NbVO5 (Pmn21) by r2SCAN+rVV10 => bulk elastic modulus 135 GPa
CrZr2VN4(01-18) (R-3m) by r²SCAN => surface energy σ 1.42 J/m^2